Computed values

A surface Ir atom (bonded to H and 9 Ir; level with the adsorbate-free surface's top heavy atom; one of 2 alike) beside the adsorbed product of the step NMe2* → MeN=CH2* + H* (earlier: NMe2 is adsorbed alone) on bare Ir(111) (coverage 0.98 per nm²) was studied in r²SCAN on r²SCAN+rVV10 geometries (remark: the product may have lower forms), where its ground-state Bader charge of Ir equals -0.03 e, its QTAIM charge of Ir in the presence of the core hole, including the hole's charge equals -0.19 e and its spread of the Ir 4f7/2 initial-state shifts across like atoms (highest minus lowest) equals 0.09 eV.

Within HSE06 (partly with r²SCAN force constants) + T-matrix and Boltzmann transport, a Cu dopant on a Si site in beta-silicon carbide (q = -1, S = 2/2, without phonon–carrier scattering, n_def = 1×10²⁰ cm⁻³) (remark: the same calculation in r2SCAN missed its lab check on dopants that give free carriers; the defect's scattering is probably a little low; leaves out scattering by the defect's spin or reorientation; may not be converged in the phonon mesh; rough, as its electronic state depends on the k-points) is found to have a lattice contribution to thermal conductivity at 300 K including boundary scattering with Lb = 20 nm of 28.4 W/m-K, a lattice contribution to thermal conductivity at 300 K including boundary scattering with Lb = 100 nm of 56.0 W/m-K and a lattice contribution to thermal conductivity at 300 K including boundary scattering with Lb = 1000 nm of 79.4 W/m-K.

A C atom (bonded to 3 H and N; C-N 1.44 Å) of intact adsorbed HfCp(NMe2)3 on clean In₂O₃(111) (bixbyite, space group Ia-3) (adsorption density 0.56 nm⁻²) was studied in HSE06 ΔSCF on r²SCAN+rVV10 geometries (remark: its lab check passed, but had no case like this; at best metastable, as a reacted form is lower), where its C 1s core ionization energy (relative to the vacuum level of the surface with no adsorbate, calibrated using one experimental peak) equals 290.43 eV.

Within HISS, a regular Si-Si bond with added 2 H near the interface of SiO2 on relaxed Si0.25Ge0.75(001) (0.7 Å into the Si0.25Ge0.75 from interface 2) (remark: one site in one model; one charge is only metastable; the passivant doesn't stay bonded at the defect; the defect moves or rebonds away from this site; the same calculation in HSE06 missed its lab check) is found to have a trap energy ET − EV for the +2/+1 transition, with respect to the Si₀.₂₅Ge₀.₇₅ valence band of -0.12 eV and a trap energy ET − EV for the +1/0 transition, with respect to the Si₀.₂₅Ge₀.₇₅ valence band of -2.60 eV.

Within ωB97M-V/SMD//B3LYP-D4, Si-B bond cleavage of the [SiH₂(OH)-BH₃]⁻ cluster (model of Si:B) by NH₂O⁻ (aq) (extra explicit H2O: 3, etchant: 1 mol/L, pathway: direct, no adduct) (remark: this method missed its lab check; continuum solvation is poor at so high a charge) is found to have a reactant-complex free energy at 25 °C, referenced to the free reactants of 13.6 kJ/mol, a Gibbs free energy change from the isolated reactants to the first transition state, which involves hydrogen transfer, at 25 °C of 127.7 kJ/mol, an intermediate Gibbs free energy w.r.t. reactants at infinite separation (unbroken bond, 25 °C) of 66.9 kJ/mol, a ΔG(TS2) relative to separated reactants at 25 °C, Si–O forms and Si–B breaks of 72.1 kJ/mol and a relative Gibbs energy of the post-reaction complex (25 °C, separated reactants as zero) of -93.8 kJ/mol.

Ar at an interstitial site in cubic ordered Ga₀.₈₇₅Al₀.₁₂₅As [F-43m, #216] (ordered alloy, under the most favorable growth conditions for the defect, Δμ_Ar = 0 eV relative to the elemental phase) was studied in r²SCAN with HSE06 band edges (remark: a lower state may be missing; not checked against measurements), where its formation energy in the 0 charge state with the Fermi level at the valence band maximum equals 4.74 eV and its formation energy ΔEf with the Fermi level at the center of the bandgap equals 4.74 eV.

A freestanding [0001]-oriented nanowire, 1.07 nm in diameter, of hexagonal Ti (titanium) [P6₃/mmc, #194] (24 atoms per unit cell, T = 300 K, transport along the wire axis) was studied in RPBE on rescaled r²SCAN geometries (remark: not checked against measurements; functionals differ widely on its moments), where its ballistic conductance Gb equals 6.82 G₀, its ballistic Landauer conductance per cross-sectional area G/A equals 0.578 ×10¹⁵ S/m², its specific ballistic conductance (G/A) divided by its bulk value equals 0.838 and its conductivity relative to bulk at the same constant relaxation time equals 0.707.

an extra silver atom in organosilicate glass (SiCOH) in which every Si bears one methyl group (q = +1 e, Fermi level in mid-gap, arithmetic mean over the global-minimum sites of the cells) was studied in HSE06 on r²SCAN geometries (remark: not checked against measurements; the glass is a bond-switching model), where its E_sol vs. isolated Ag atom equals -0.38 eV.

the gas-phase dissociative electron attachment e⁻ + Ni(CO)2(NCMe) → Ni(CO)(NCMe)⁻ (rearranged) + CO (NCMe: acetonitrile) was studied in B2GP-PLYP-D3(BJ)//ωB97X-D3(BJ) (remark: not checked against measurements; the double hybrid and the other functionals disagree; spin-contaminated), where its thermochemical reaction threshold ΔE(0 K) equals 2.70 eV.

An As-on-Ga antisite paired with a Mg dopant on a Ga site in ZB gallium(III) arsenide (charge -1, atom: As with 3 Ga at 2.41 to 2.42 Å and 1 Mg at 2.53 Å, 2.5 Å from the defect) was studied in PBEsol ΔSCF on r²SCAN geometries (remark: such values missed their lab check; one k-point can split like atoms by about 0.3 eV), where its As 3d binding energy shift with respect to the pristine bulk equals -0.58 eV.

defect complex of an oxygen vacancy and an added fluorine atom near the a-HfO₂/a-InGaZnO₄ heterointerface (at a depth of 2.0 Å in amorphous InGaZnO₄ from interface 2) was studied in r2SCAN (remark: one site in one model; a nearby site is lower; a lower state of another sort isn't counted; a lower structure may be missing; not checked against measurements), where its reaction energy for defect passivation using F₂ molecules as source or sink of atoms, Fermi level at the middle of the amorphous InGaZnO₄ band gap (exothermic negative) equals -3.06 eV and its passivation reaction energy with HF as source and 1/2 H₂ as by-product, EF at mid-gap of amorphous InGaZnO₄ (negative if exothermic) equals -0.25 eV.

The reaction La-O + NH3 → La-NH2 + H-O of one molecule with one La-O bond in vitreous La₂Hf₂O₇ (representative site with a 2.55 Å La–O bond, target La bound to 8 O, leaving O bound to 1 Hf and 3 La inclined at 90°, 102° and 103° to the bond, post-reaction) was studied in r²SCAN+rVV10 (remark: a learned potential made the glass; other bonds change too), where its net charge on the attacked La by Bader partitioning equals 2.14 e, its partial charge (Bader) on the leaving O equals -1.33 e, its Bader charge of the nitrogen from the molecule equals -1.55 e and its Bader charge on the transferred H atom equals 0.61 e.

Within r²SCAN+rVV10, single Na atom on suspended pristine single-layer 1H-WSe₂, 2% biaxial tension applied (where the atom settles on the sheet) (remark: the spin state depends on the k-mesh) is found to have a Hirshfeld spin population of Na, N↑ − N↓ of 0.00 Bohr magnetons and a total spin moment of the cell of 1 Bohr magnetons.

A Zn atom (bonded to 4 O; 2.11 Å from the defect) at an O vacancy (charge 0; the missing O was bonded to 2 In and 2 Zn; nearest metals Zn at 2.1 Å, Zn at 2.2 Å, In at 2.3 Å, In at 2.6 Å and Zn at 3.3 Å) in amorphous In-Zn-O with In:Zn = 1:2 was studied in r2SCAN (remark: such values missed their lab check; a learned potential made the glass; the sign means little, as η is near 1), where its ⁶⁷Zn quadrupolar coupling constant C_Q equals -23.7 MHz and its quadrupolar asymmetry equals 0.93.

the reaction SiH3Cl* → SiH2Cl* + H* on Si-terminated tetragonal MoSi2(112) precovered with 19.4 Mo per nm² (1.24 nm² cell) was studied in r²SCAN+rVV10//rev-vdW-DF2 (remark: the same calculation in rev-vdW-DF2 missed its lab check on clean surfaces' barriers; an adsorbed state may be short-lived; it may split as it lands; the path may rise further; only an estimate, as no saddle converged), where its activation energy (Ea) relative to the adsorbed reactant state equals 0.24 eV.

gas-phase ligand exchange between Ti(CH₃)Cl₃ and SiH₂I₂ to form TiCl₃I and SiH₂ICH₃ was studied in PBE0-D3(BJ)//ωB97X-D3(BJ) (remark: not checked against measurements), where its enthalpy of the singlet transition state relative to the separated reactants at 298 K equals 88.3 kJ/mol.

A Ga atom (bonded to 4 O; to 5 O without the defect; 2.29 Å from the defect) at an O vacancy (charge +2; the missing O was bonded to 4 Ga; nearest metals Ga at 2.1 Å, Ga at 2.2 Å, Ga at 2.3 Å, Ga at 2.5 Å and Ga at 3.4 Å) in amorphous-phase Ga₂O₃ was studied in HSE06 on r²SCAN geometries (remark: such values missed their lab check; a learned potential made the glass), where its ⁷¹Ga quadrupolar coupling constant C_Q equals -23.8 MHz.

Within r2SCAN, Ni segregated at the Σ9 (114)[1-10] symmetric tilt grain boundary in fcc Cu (solute swapped for a Cu atom 0.6 Å from the plane of the boundary, one per 1.08 nm² of boundary area) (remark: this method missed its lab check) is found to have a segregation energy from substitutional solution in bulk copper (negative when the solute is bound) of 0.03 eV.

Within r²SCAN on HSE06 geometries, a Pt dopant on an Al site in wurtzite aluminum nitride [P6₃mc, #186] (charge -2, spin 1/2, about C1 symmetry, nucleus: Pt with 3 N at 2.06 to 2.18 Å, part of the defect and with the most spin) is found to have a Voronoi spin population of the atom of 0.589 electrons.

Within HSE06 on r²SCAN+rVV10 geometries, rock salt-type Al₀.₇₅Sc₀.₂₅N:Ca,Hf (4.17% Ca, 4.17% Hf, relative to all cations) (cell and ions relaxed to zero stress, single Al₃₂Sc₁₂Hf₂Ca₂N₄₈ SQS cell) (remark: this method missed its lab check) is found to have a calculated band-gap energy (counting any defect levels) of 2.45 eV.

Within harmonic transition-state theory on rev-vdW-DF2, the reaction MoO2I* → MoOI* + O* on Mo(111) (remark: this method missed its lab check on barriers; a pose with a barely broken bond is lower) is found to have a log10(kf/s⁻¹) at 200 °C of 6.2, a log10(kf/s⁻¹) at 300 °C of 7.4 and a log10(kf/s⁻¹) at 400 °C of 8.3.

A Si dopant on an Al site paired with an Al-site vacancy in alpha-aluminum oxide [R-3c, #167] (charge -1, spin 1/2, about C1 symmetry, nucleus: Si with 6 O at 1.75 to 1.88 Å, part of the defect, 7.92 Å from the atom with the most spin) was studied in PBEsol on HSE06 geometries, where its Voronoi spin population of the atom equals 0.000 electrons.

Within r²SCAN with semicore states, an O atom (bonded to 3 Ga at 1.84 to 1.88 Å) in amorphous Ga-Zn oxide (Ga:Zn = 5:1) (defect-free, quenched sample 6) (remark: such values missed their lab check; a learned potential made the glass) is found to have a ¹⁷O quadrupole coupling constant (C_Q) of 5.50 MHz.

C at an interstitial site in cubic indium(III) phosphide [F-43m, #216] (at the global minimum of its migration energy profile) was studied in r2SCAN (remark: a rival form or path lies close; this method missed its lab check), where its lowest principal elastic dipole moment at charge +2 and EF = Ev (positive sign: defect expands the lattice) equals 10.1 eV, its elastic dipole P_mid (intermediate eigenvalue, positive for outward expansion of the crystal), charge +2, EF = VBM equals 10.4 eV and its maximum eigenvalue of the elastic dipole tensor Pij for q = +2 and EF = E_VBM (positive = expansive) equals 10.4 eV.

Within HSE06 on r²SCAN geometries, an O atom (bonded to 4 Zn; 3.15 Å from the defect) at an O vacancy (charge 0; the missing O was bonded to 5 Zn; nearest metals Zn at 1.9 Å, Zn at 2.0 Å, Zn at 2.1 Å, Zn at 2.4 Å and Zn at 2.6 Å) in amorphous Ga-Zn-O with Ga:Zn = 1:5 (remark: such values missed their lab check; a learned potential made the glass) is found to have a ¹⁷O quadrupole coupling constant (C_Q) of -1.15 MHz.

gaseous SnCl3(NiPr2) (name: trichloro(diisopropylamido)tin) was studied in G0W0@ωB97X-D3(BJ)//ωB97X-D3(BJ) (remark: not checked against measurements), where its binding energy of occupied level 20, counted from the highest, with levels of like energy grouped equals 18.8 eV, its binding energy of occupied level 21, counted from the highest, with levels of like energy grouped equals 20.3 eV, its binding energy of occupied level 22, counted from the highest, with levels of like energy grouped equals 22.7 eV, its binding energy of occupied level 23, counted from the highest, with levels of like energy grouped equals 23.5 eV, its binding energy of occupied level 24, counted from the highest, with levels of like energy grouped equals 24.7 eV and its binding energy of occupied level 25, counted from the highest, with levels of like energy grouped equals 24.9 eV.

A surface Ge atom (bonded to H and 3 Ge; 0.5 Å below the adsorbate-free surface's top heavy atom; one of 2 alike) beside the adsorbed product of the step H2 → H* + H* (H2 dissociates at a bond to H) on bare Ge(100), with buckled dimers (p(2×2)) (coverage 0.78 per nm²) was studied in HSE06 ΔSCF on r²SCAN+rVV10 geometries (remark: a 3p hole stands in for the 3d one; the product may have lower forms), where its Ge 3d5/2 core ionization energy (relative to the vacuum level of the surface with no adsorbate, calibrated using one experimental peak) equals 33.84 eV and its Ge 3d5/2 BE shift from the substrate signal equals 0.02 eV.

Within r²SCAN+rVV10, polar orthorhombic (Pca21) ZrO2 with Nd on 6.25% of the cation sites and compensating vacancies on 1.56% of the O sites (clamped to the polar phase's (001) plane at -2% biaxial strain, in its own lowest orientation, one quasi-random Zr30Nd2O63 cell) (remark: not checked against measurements) is found to have a relative energy with respect to the ferroelectric Pca2_1 film of -23.0 meV per formula unit.

Cd on Ga's site next to a vacancy of Ga in wurtzite GaN [P63mc] (net spin 2 μB at charge 0 and 3 μB at charge -1, in a metastable form at charge 0) was studied in HISS (remark: the same atoms are lower as another defect; may be a broken-symmetry spin state; the spin is unsure; this method missed its lab check), where its transition level ε(0/−) measured from the VBM equals 1.56 eV and its transition level ε(0/−) measured down from the CBM equals 2.50 eV.

Within one-shot HSE06 on r²SCAN+rVV10 orbitals and geometries, an isolated slab with 8 metal-atom layers built from bulk P42/nmc Hf₀.₅Zr₀.₅O₂ in the (100) orientation (hkl relative to a 3.6 Å × 3.6 Å × 5.2 Å cell, alternating Hf and Zr cation planes, each surface covered with 3 HF per 37 Å² cell) (remark: not checked against measurements; the bare film is only metastable; it may have no barrier to the lower form; only metastable) is found to have an average adsorption energy E_ads per HF molecule, referenced to the clean slab (negative if favourable) of -1.836 eV.

Within PBEsol ΔSCF on r²SCAN+rVV10 geometries, a Ta atom (bonded to 5 Cl, and to F of the surface) of intact adsorbed TaCl5 on HfO₂ (amorphous, 6.7 surface F per nm²) (adsorption density 0.84 nm⁻²) (remark: not checked against measurements; one small patch, and a learned potential made the glass; the surface is metastable, as it has a lower form; less sure, as electrons probably drifted into a level that the hole pulls down; less sure for a transition metal in a compound) is found to have a Ta 4f7/2 binding energy shift relative to Ta bonded to 5 Cl in gas-phase TaCl₅ of -0.40 eV.

Within r²SCAN on r²SCAN+rVV10 geometries, a surface Si atom (bonded to 3 N, and to N of the adsorbate; 0.3 Å above the adsorbate-free surface's top heavy atom) beside intact adsorbed HNMe2 on beta-Si₃N₄ (10-10) (clean surface) (adsorption density 0.76 nm⁻²) (remark: a bond of the surface opens) is found to have a ground-state Bader charge of Si of 3.08 e and a QTAIM charge of Si in the presence of the core hole, including the hole's charge of 3.07 e.